DFT results

Crystal, Space group, Case, Theory, Remark, Isotropic ²⁹Si hyperfine coupling a [MHz], Axial ²⁹Si hyperfine coupling b (A∥ = a + 2b) [MHz]
diamond cubic silicon, Fd-3m, "substitutional Pt next to substitutional Sn (Pt(Si)–Sn(Si)), charge -1, spin 1/2, about C1 symmetry, nucleus: Si with 1 Pt at 2.31 Å and 3 Si at 2.32 to 2.38 Å, 2.31 Å from the atom with the most spin", PBEsol on HSE06 geometries, "not a gapped ground state in this method; sensitive to the k-mesh; rough, as it's sensitive to the k-mesh; the isotropic part lacks core polarization", -24.0, -6.57